- V_O in amorphous In-Ga-Zn-O (In:Ga:Zn = 2:1:2 at. ratio), 161-atom sample no. 6: HSE06 + transition-state theory with r2SCAN prefactors (remark: a learned potential made the glass; not checked against measurements; the highest saddle's energy is only estimated; corrected for the glass's own relaxation) Arrhenius Ea of defect diffusivity D, charge +2, 100–400 °C 1.62 eV, log10 of the diffusion prefactor in cm²/s (charge +2, 100 to 400 °C) -2.1
- amorphous TiO₂ film surface with an areal OH density of 4.1/nm², (cyclopentadienyl)trimethoxohafnium adsorbed, 1.46 nm² cell: optB88-vdW//r2SCAN+rVV10 (remark: not checked against measurements; one patch of a glass that a learned potential made) molecular adsorption energy (negative if bound) -2.23 eV